Calculated properties

| compound | space group | functional | bandgap difference (lowest direct − fundamental, DD-r2SCANH) [eV] |
|---|---|---|---|
| triclinic BaGeO3 (barium metagermanate) | P-1, triclinic | DD-r2SCANH with spin-orbit coupling | 0.00 |
| monoclinic Ga2NaTe3Tl | C2/m, monoclinic | DD-r2SCANH with spin-orbit coupling | 0.09 |
| tetragonal BeMoO4 (beryllium molybdate) | I-4, tetragonal | DD-r2SCANH with spin-orbit coupling | 0.18 |
| orthorhombic CaMg2N4W | Pmn2_1, orthorhombic | DD-r2SCANH with spin-orbit coupling | 0.20 |
| Cu3BO3 | R-3c | DD-r2SCANH with spin-orbit coupling | 0.00 |
| rhombohedral PtSe2 (platinum(IV) selenide) | R-3m, rhombohedral | DD-r2SCANH with spin-orbit coupling | 0.44 |
| tetragonal O8SiZr3 | I-42m, tetragonal | DD-r2SCANH with spin-orbit coupling | 0.19 |
| orthorhombic BiO6TeV | P2_12_12, orthorhombic | DD-r2SCANH with spin-orbit coupling | 0.12 |
| orthorhombic KGaO2 (potassium metagallate) | Pna2_1, orthorhombic | DD-r2SCANH with spin-orbit coupling | 0.00 |
| trigonal AlC2NSi2 | P3m1, trigonal | DD-r2SCANH | 1.31 |
| tetragonal CaSnTe2 | P4/nmm, tetragonal | DD-r2SCANH with spin-orbit coupling | 0.02 |
| Al2SiO5 | C2/c | DD-r2SCANH | 0.00 |
| tetragonal AgAlAs4Ge2 | I-4, tetragonal | DD-r2SCANH with spin-orbit coupling | 0.00 |
| rhombohedral Mg2O8Pt3 | R-3m, rhombohedral | DD-r2SCANH with spin-orbit coupling | 0.01 |
| ZnGaF5 | P-1 | DD-r2SCANH with spin-orbit coupling | 0.09 |
| K2HgCl4 | Pbam | DD-r2SCANH with spin-orbit coupling | 0.28 |
| orthorhombic Al2Be2O5 | C222_1, orthorhombic | DD-r2SCANH | 0.10 |
| TlInF6 | Pmn21 | DD-r2SCANH with spin-orbit coupling | 0.00 |
| trigonal CuTe2Y | P3m1, trigonal | DD-r2SCANH with spin-orbit coupling | 0.90 |
| rhombohedral BO3Rh | R-3c, rhombohedral | DD-r2SCANH with spin-orbit coupling | 0.03 |
| orthorhombic AlB6Mg | Cmce, orthorhombic | DD-r2SCANH | 0.18 |
| rhombohedral Al18Fe8Si5 | R-3, rhombohedral | DD-r2SCANH | 0.24 |
| orthorhombic N2RbTa | Pna2_1, orthorhombic | DD-r2SCANH with spin-orbit coupling | 0.06 |
| Be2B2O5 | Cmc21 | DD-r2SCANH | 0.21 |